r²SCAN run on Pd5TlP (P4/mmm) finished: maximum phonon energy = 41 meV
r²SCAN run on L12 ZrPt₃ (Pm3̄m) finished: maximum phonon energy = 27 meV